First-principles data

crystal, system, functional, remark, result
amorphous In-Ga-Zn oxide (In:Ga:Zn = 3:2:1), "O atom (bonded to 4 In; 2.51 Å from the defect) at interstitial H (charge -1; as H on metal; nearest metals In at 1.9 Å, In at 2.2 Å, In at 2.7 Å, In at 2.8 Å and Ga at 2.9 Å)", DFT (r2SCAN), such values missed their lab check; a learned potential made the glass; usually not the lowest form at this charge, ¹⁷O quadrupolar coupling constant C_Q 2.61 MHz; quadrupole asymmetry parameter η 0.66
amorphous InGaZnO_x (In/Ga/Zn molar ratio 2/1/1), "O atom (bonded to 2 In, 1 Ga and 1 Zn; 2.79 Å from the defect) at an O vacancy with one H 2.3 Å away (charge -1; as H on metal; the missing O was bonded to 1 In, 1 Ga and 1 Zn; the metals nearest to the vacant site are Ga at 1.6 Å, In at 1.8 Å, Zn at 2.6 Å, Zn at 2.9 Å and Ga at 3.4 Å)", LAK on r2SCAN geometries, "such values missed their lab check; a learned potential made the glass; metals trap two of the electrons, and in HSE06 such forms are almost never as stable as charge +1", ¹⁷O quadrupolar coupling constant C_Q 2.36 MHz
amorphous form of Ga2O3, "O atom (bonded to 2 Ga; 3.13 Å from the defect) at an O vacancy holding one H (charge -1; as H on metal; the missing O was bonded to 3 Ga; nearest metals Ga at 1.5 Å, Ga at 1.8 Å, Ga at 2.2 Å, Ga at 3.3 Å and Ga at 3.4 Å)", DFT (r2SCAN), such values missed their lab check; a learned potential made the glass; metals trap two of the electrons, ¹⁷O quadrupolar coupling constant C_Q 5.61 MHz; quadrupole asymmetry parameter η 0.89
amorphous indium-gallium oxide (3:1 In:Ga), "O atom (bonded to 2 In and 1 Ga; 2.92 Å from the defect) at an O vacancy (charge 0; the missing O was bonded to 4 In; nearest metals In at 1.8 Å, In at 2.0 Å, In at 2.4 Å, In at 2.6 Å and In at 3.3 Å)", HSE06 on r2SCAN geometries, such values missed their lab check; a learned potential made the glass; it may ionize in a larger cell, ¹⁷O quadrupolar coupling constant C_Q 4.51 MHz
amorphous InGaZnO4, "O atom (bonded to 2 In, 1 Ga and 1 Zn; 2.41 Å from the defect) at an O vacancy holding one H (charge -1; as H on metal; the missing O was bonded to 3 In; nearest metals In at 1.7 Å, In at 1.8 Å, In at 2.2 Å, Zn at 3.1 Å and In at 3.2 Å)", HSE06 on r2SCAN geometries, "such values missed their lab check; a learned potential made the glass; it may ionize in a larger cell; metals trap two of the electrons, and in HSE06 such forms are almost never as stable as charge +1", ¹⁷O quadrupolar coupling constant C_Q -1.54 MHz
amorphous InGaZnO_x (In/Ga/Zn molar ratio 2/3/1), "O atom (bonded to 2 In and 1 Ga; 2.93 Å from the defect) at an O vacancy (charge +2; the missing O was bonded to 1 In and 2 Ga; nearest metals Ga at 1.9 Å, Ga at 2.3 Å, In at 2.5 Å, In at 3.0 Å and Ga at 3.2 Å)", LAK on r2SCAN geometries, such values missed their lab check; a learned potential made the glass, ¹⁷O quadrupolar coupling constant C_Q 5.79 MHz
amorphous InGaZnO_x (In/Ga/Zn molar ratio 1/4/1), "O atom (bonded to 2 Ga and 1 Zn at 1.81 to 2.05 Å), quenched sample no. 8, free of defects", HSE06 on r2SCAN geometries, such values missed their lab check; a learned potential made the glass, ¹⁷O quadrupolar coupling constant C_Q 5.02 MHz
amorphous indium-gallium oxide (1:5 In:Ga), "O atom (neighbours Ga at 1.84 Å (which has 5 O), Ga at 1.88 Å (4 O), Ga at 2.05 Å (4 O); 2.45 Å from the defect) at an O vacancy with one H 2.2 Å away (charge -1; as H on metal; the missing O was bonded to 3 Ga; the metals nearest to the vacant site are Ga at 1.5 Å, Ga at 1.6 Å, Ga at 2.2 Å, In at 3.2 Å and Ga at 3.4 Å)", LAK on r2SCAN geometries, "such values missed their lab check; a learned potential made the glass; metals trap two of the electrons, and in HSE06 such forms are almost never as stable as charge +1", ¹⁷O quadrupolar coupling constant C_Q 5.62 MHz; quadrupole asymmetry parameter η 0.65
amorphous InGaZnO_x (In/Ga/Zn molar ratio 10/1/1), "O atom (bonded to 3 In; 3.02 Å from the defect) at an O vacancy (charge +2; the missing O was bonded to 3 In; nearest metals In at 1.8 Å, In at 2.4 Å, In at 2.5 Å, In at 3.2 Å and In at 3.3 Å)", LAK on r2SCAN geometries, such values missed their lab check; a learned potential made the glass, ¹⁷O quadrupolar coupling constant C_Q 4.20 MHz
amorphous InGaZnO_x (In/Ga/Zn molar ratio 1/2/1), "O atom (bonded to 3 Ga; 2.92 Å from the defect) at an O vacancy with one H 3.3 Å away (charge -1; as H on metal; the missing O was bonded to 2 Ga and 1 Zn; the metals nearest to the vacant site are In at 1.5 Å, Ga at 1.8 Å, Zn at 2.1 Å, In at 3.2 Å and Ga at 3.3 Å)", LAK on r2SCAN geometries, "such values missed their lab check; a learned potential made the glass; metals trap two of the electrons, and in HSE06 such forms are almost never as stable as charge +1", ¹⁷O quadrupolar coupling constant C_Q 5.90 MHz
amorphous indium-gallium oxide (1:2 In:Ga), "O atom (bonded to 3 Ga; 3.10 Å from the defect) at an O vacancy (charge +2; the missing O was bonded to 1 In and 2 Ga; nearest metals Ga at 2.1 Å, Ga at 2.4 Å, Ga at 2.8 Å, In at 3.2 Å and Ga at 3.4 Å)", LAK on r2SCAN geometries, such values missed their lab check; a learned potential made the glass; includes a lasting rearrangement of the glass, ¹⁷O quadrupolar coupling constant C_Q 5.90 MHz
amorphous InGaZnO_x (In/Ga/Zn molar ratio 5/1/3), "O atom (bonded to 3 In; 3.23 Å from the defect) at an O vacancy holding one H (charge +1; as H on metal; the missing O was bonded to 4 In; nearest metals In at 2.0 Å, In at 2.0 Å, In at 2.3 Å, In at 3.6 Å and In at 3.6 Å)", HSE06 on r2SCAN geometries, such values missed their lab check; a learned potential made the glass, ¹⁷O quadrupolar coupling constant C_Q 5.40 MHz